Calculated properties

r2SCAN+rVV10 predicts that the etch step SF6(g) → F (on 1 Ti) + SF5 (on 1 O) (SF6 breaking its S-F bond) on clean rutile TiO$_2$(110) surface (simulation cell with a 1.15 nm² cross-section parallel to the surface) (remark: its electronic state is in doubt; sensitive to the slab's thickness; the saddle may be that of another motion) has a ΔZPE of activation from the adsorbed state of -0.11 eV and a ZPE(TS) − ZPE(separated reactants) of -0.10 eV.
r2SCAN+rVV10 gives the etch step (*Ge)3GeH + NF2(g) → (*Ge)3Ge• + NHF2(g) (NF2• taking H) on Ge(111), with one H on each top Ge atom (1.25 nm² cell) a ZPE correction to E$_a$ (adsorbed state → TS) of -0.05 eV, a ZPE correction to E$_{TS}$ (referenced to the separated reactants) of -0.04 eV, a ZPE correction to the reactant adsorption energy of 0.02 eV and a change in zero-point energy from isolated reactants to isolated products of 0.16 eV.
r2SCAN+rVV10 predicts that the reaction O-GaEt2* + O3 → O-GaEt(OOOEt)* (oxidant's insertion; following O-H* + GaEt3 → O-GaEt2* + C2H6; the grafted Ga is bonded to one O and one OH of the surface) on α-cristobalite SiO2(101) with 4.9 single silanols per nm² (1.63 nm² cell) (remark: the saddle covers only a later part of the step) has a zero-point correction to the activation barrier, from the start of the path of 0.00 eV and a zero-point correction to E$_{TS}$, with the separated reactants as the zero of energy of -0.04 eV.
r2SCAN+rVV10 gives the reaction OH* + EtOH → OEt* + H2O (surface group's replacement) on hydroxylated cubic bixbyite In$_2$O$_3$(111) with 3.4 bridging OH groups per nm² (cell cross-section 1.78 nm² parallel to the surface) a zero-point vibrational energy (ZPVE) correction to the barrier height, measured from the adsorbed state of -0.01 eV, a zero-point correction to E$_{TS}$, with the separated reactants as the zero of energy of 0.02 eV, a zero-point energy correction to the adsorption energy before reaction of 0.04 eV and a zero-point correction to ΔE$_{rxn}$, from the separated reactants to the separated products of -0.09 eV.
r2SCAN+rVV10 gives the etch step (*C)3Si• + HF(g) → (*C)3SiF + H(g) (the dangling bond taking F from HF) on 4H-SiC(0001), with one H on each top Si atom (0.98 nm² cell) (remark: on the hexagonally stacked one of this polytype's two terraces) a ZPE correction to E$_a$ (adsorbed state → TS) of -0.13 eV, a ZPE correction to E$_{TS}$ (referenced to the separated reactants) of -0.10 eV, a ZPE correction to the reactant adsorption energy of 0.03 eV and a change in zero-point energy from isolated reactants to isolated products of -0.16 eV.
r2SCAN+rVV10 gives the reaction N-SiH2(NHtBu)* + H → N-SiH(NHtBu)* + H2 (hydrogen abstraction by a radical; following N-H* + SiH2(NHtBu)2 → N-SiH2(NHtBu)* + tBuNH2; the grafted Si is bonded to one NH of the surface) on β-Si3N4(0001) with 6.0 NH2 and 6.0 NH per nm² (1.50 nm² cell) a ΔZPE (adsorbed reactants → transition state) of -0.02 eV, a ΔZPE‡ relative to the separated reactants of 0.02 eV and a zero-point vibrational energy (ZPVE) correction to the energy of reaction, from separated reactants to separated products of 0.01 eV.
r2SCAN+rVV10 gives the reaction O-ZnMe* + H2O → O-Zn(OH)* + CH4 (co-reactant's ligand exchange; following O-H* + ZnMe2 → O-ZnMe* + CH4; the grafted Zn is bonded to one O and one OH of the surface) on hexagonal wurtzite ZnO(0001) surface hydroxylated with 5.6 bridge-bonded OH per nm² (cell cross-section 1.08 nm² parallel to the surface) (remark: the polar slab has an unscreened field) a zero-point vibrational energy (ZPVE) correction to the barrier height, measured from the adsorbed state of -0.14 eV, a zero-point correction to E$_{TS}$, with the separated reactants as the zero of energy of -0.01 eV, a zero-point energy correction to the adsorption energy before reaction of 0.13 eV and a zero-point correction to ΔE$_{rxn}$, from the separated reactants to the separated products of 0.08 eV.
r2SCAN+rVV10 gives the reaction O-H* + FeCp2 → O-Fe(C5H5)* + CpH (first ligand exchange) on hydroxylated monoclinic HfO$_2$(-111) surface with terminal and bridging OH densities of 2.3 and 2.3 nm⁻², respectively (cell cross-section 1.31 nm² parallel to the surface) (remark: its electronic state is in doubt) a zero-point vibrational energy (ZPVE) correction to the barrier height, measured from the adsorbed state of -0.18 eV and a zero-point correction to E$_{TS}$, with the separated reactants as the zero of energy of -0.17 eV.
r2SCAN+rVV10 gives the reaction N-H* + AlHMe2 → N-AlMe2* + H2 (first ligand exchange) on NH$_2$/H-terminated AlN(10-10), with one NH$_2$ per surface Al and one H per surface N (cell cross-section 0.93 nm² parallel to the surface) a zero-point vibrational energy (ZPVE) correction to the barrier height, measured from the adsorbed state of -0.12 eV, a zero-point correction to E$_{TS}$, with the separated reactants as the zero of energy of 0.00 eV, a zero-point energy correction to the adsorption energy before reaction of 0.12 eV and a zero-point correction to ΔE$_{rxn}$, from the separated reactants to the separated products of -0.11 eV.
r2SCAN+rVV10 predicts that the reaction OH* + N2H4 → NHNH2* + H2O (surface group's replacement) on β-Ga$_2$O$_3$(010), hydroxylated, terminal OH 5.8 nm⁻², bridging OH 5.8 nm⁻² (cell cross-section 1.37 nm² parallel to the surface) has a zero-point vibrational energy (ZPVE) correction to the barrier height, measured from the adsorbed state of -0.13 eV, a zero-point correction to E$_{TS}$, with the separated reactants as the zero of energy of -0.01 eV, a zero-point energy correction to the adsorption energy before reaction of 0.11 eV and a zero-point correction to ΔE$_{rxn}$, from the separated reactants to the separated products of -0.05 eV.
r2SCAN+rVV10 predicts that the etch step Cl2(g) → Cl (on a further Si and its neighbour Si) + Cl (on the site's own Si), with the surface's Si-Si parted (the first reaction of Cl2 near the Si-Si chain bond of (*Si)(*SiF)2SiF) on (110) surface of silicon with every outermost atom terminated by a single fluorine atom (computational cell spanning 1.25 nm² in the surface plane) has a ZPE correction to E$_a$ (adsorbed state → TS) of 0.00 eV, a ZPE correction to E$_{TS}$ (referenced to the separated reactants) of 0.02 eV, a ZPE correction to the reactant adsorption energy of 0.02 eV and a ZPE correction to ΔE$_{rxn}$ (product relative to separated reactants) of 0.03 eV.
r2SCAN+rVV10 predicts that the etch step CCl4(g) → CCl3 (near the surface, with no covalent bond to it) + Cl (on 1 In) (CCl4 breaking its C-Cl bond) on clean InP(110) slab (simulation cell with a 1.47 nm² cross-section parallel to the surface) has a ΔZPE of activation from the adsorbed state of -0.03 eV, a ZPE(TS) − ZPE(separated reactants) of -0.01 eV, a zero-point correction to the adsorption energy before reaction of 0.01 eV and a ZPVE correction to ΔE$_{rxn}$ (product relative to separated reactants) of -0.02 eV.
r2SCAN+rVV10 gives the ligand transfer O* + COCl2 → O-COCl* + Cl*, which hands Cl to a top Al atom (originally bonded to 3 O) on clean surface of amorphous Al$_2$O$_3$ (simulation cell with a 1.11 nm² cross-section parallel to the surface) (remark: one patch of a glass that a learned potential made; the saddle covers only a later part of the step) a ΔZPE of activation from the adsorbed state of -0.01 eV and a ZPE(TS) − ZPE(separated reactants) of 0.05 eV.
r2SCAN+rVV10 predicts that the reaction Si2H6(g) → SiH3* + SiH3* (dissociative adsorption; SiH3 goes to the In atom and SiH3 to the As atom) at two bonded surface atoms (bare In and bare As) on clean (110)-oriented InAs surface (cell cross-section 1.57 nm² parallel to the surface) has a zero-point vibrational energy (ZPVE) correction to the barrier height, measured from the adsorbed state of -0.06 eV, a zero-point correction to E$_{TS}$, with the separated reactants as the zero of energy of -0.04 eV, a zero-point energy correction to the adsorption energy before reaction of 0.03 eV and a ZPE(product) − ZPE(separated reactants) of 0.02 eV.
r2SCAN+rVV10 predicts that the reaction WF6 → WF5* + F* (dissociative adsorption) on clean (001) facet of monoclinic WO$_3$ (cell cross-section 1.08 nm² parallel to the surface) has a zero-point vibrational energy (ZPVE) correction to the barrier height, measured from the adsorbed state of 0.02 eV, a zero-point correction to E$_{TS}$, with the separated reactants as the zero of energy of 0.04 eV, a zero-point energy correction to the adsorption energy before reaction of 0.02 eV and a ZPE(product) − ZPE(separated reactants) of 0.03 eV.
r2SCAN+rVV10 gives the reaction SiH3* → SiH2* + H* (decomposition of an adsorbed fragment; the group's H moves to a surface Al atom that is two bonds from its site, and its Si atom bonds to a surface As atom that is three or more bonds from its site) at two bonded surface atoms (Al-SiH3 and As-H) on otherwise pristine AlAs(110) surface (calculated in a cell of 1.36 square nanometers) a ZPVE correction to the barrier of -0.05 eV and a zero-point correction to the reaction energy of -0.01 eV.
r2SCAN+rVV10 predicts that the etch step *Ta + *OH + HF(g) + H2O(g) → *Ta-F + H2O(g) + H2O(g) (HF turning OH into H2O, with H2O as the proton's relay) on a-Ta$_2$O$_5$ with 4.7 surface OH sites per nm² (at a site with one Ta that starts bonded to O at 1.88, O at 1.89, O at 1.90, O at 1.91 and O at 2.05 Å, 1.27 nm² cell) (remark: one patch of a glass that a learned potential made; the saddle may be that of another motion; the surface is metastable, as it has a lower form) has a ZPE correction to E$_a$ (adsorbed state → TS) of 0.04 eV and a ZPE correction to E$_{TS}$ (referenced to the separated reactants) of 0.19 eV.
r2SCAN+rVV10 predicts that the reaction NH3(g) → NH2* + H* (dissociative adsorption; NH2 goes to the In atom and H to the N atom) at two bonded surface atoms (bare In and bare N) on clean (11-20)-oriented InN surface (cell cross-section 1.40 nm² parallel to the surface) has a zero-point vibrational energy (ZPVE) correction to the barrier height, measured from the adsorbed state of -0.16 eV, a zero-point correction to E$_{TS}$, with the separated reactants as the zero of energy of -0.04 eV, a zero-point energy correction to the adsorption energy before reaction of 0.12 eV and a ZPE(product) − ZPE(separated reactants) of 0.05 eV.